compound & symmetry & case & theory & result \\
\hline
ordered GaSe0.5S0.5 & P-6m2, No. 187 & - & DFT (LDA) & calculated smallest direct gap 0.803 eV \\
ordered Si0.5Ge2.5N4 & Pm, No. 6 & - & rSCAN & calculated band gap 3.10 eV \\
ordered Si0.5Ge0.5 & P21/m, No. 11 & biaxially strained by +1.2% in the (001) plane & GFN1-xTB (tight binding) & volume 23.5 Å³ per atom \\
SnSi5C4Ge2 & Cm & +0.75% biaxial strain in the (010) plane & DFT-r2SCAN & lattice constant a 17.86 Å; lattice constant b 3.403 Å; lattice constant c 6.028 Å; density 4.310 g/cm³; mean distance to the nearest neighbour 2.029 Å; shortest distance from Si to its first shell of neighbours 1.865 Å \\
ScGaO3 & R3c, No. 161 & using the ScAlO3 cell parameters & DFT-r2SCAN & calculated band gap 5.20 eV \\
SiPSe3 & C2/m, No. 12 & - & rev-vdW-DF2 & density 4.241 g/cm³; mean distance to the nearest neighbour 2.338 Å; lattice constant a 7.202 Å; lattice constant b 10.43 Å; lattice constant c 6.719 Å; β of the conventional cell 113.3 ° \\
Heusler AuCuZn2 & - & uniaxially strained by -1% along [111] & SevenNet-l3i5 (machine-learned potential) & energy relative to the unstrained cell 0.285 meV/atom; uniaxial stress, positive in tension -0.631 GPa \\
GaYN2 & P3m1, No. 156 & - & PET-OMAD-S (machine-learned potential) & lowest optical phonon at the zone centre (negative if imaginary) 25.65 cm⁻¹ \\